| formula | space group | theory | largest single-site spin moment (m_max) [Bohr magnetons] |
|---|---|---|---|
| TaV3O8 | Cmmm | PBE | 1.338 |